{"formula": "ordered Ga2.5Al0.5NP2", "sg": "Cm, #8", "xc": "r2SCAN+rVV10", "calculated largest eigenvalue gap in the neighborhood of the Fermi level [eV]": 0.649, "calculated gap between the highest occupied and lowest unoccupied levels [eV]": 0.649}
{"formula": "Co3B2O6", "sg": "Pnnm, #58", "case": "Fe at the Co position (site 1 of 2), substitution level 1/12", "xc": "HISS", "remark": "not the ground state; doubtful: the cell isn't fully relaxed", "calculated largest eigenvalue gap in the neighborhood of the Fermi level [eV]": 4.492, "calculated gap between the highest occupied and lowest unoccupied levels [eV]": 4.492, "net spin magnetic moment per cell [Bohr magnetons]": 37, "maximum local spin moment [Bohr magnetons]": 3.604}
{"formula": "Rb2TeO4 (rubidium tellurate)", "sg": "I4/mmm, #139", "xc": "DSH", "calculated largest eigenvalue gap in the neighborhood of the Fermi level [eV]": 4.845, "calculated gap between the highest occupied and lowest unoccupied levels [eV]": 4.845}
{"formula": "SrMgSe2", "sg": "R-3m", "case": "La substituting for Sr, 1 in 7", "xc": "DD-r2SCANH", "calculated largest eigenvalue gap in the neighborhood of the Fermi level [eV]": 3.093, "calculated gap between the highest occupied and lowest unoccupied levels [eV]": 0.000}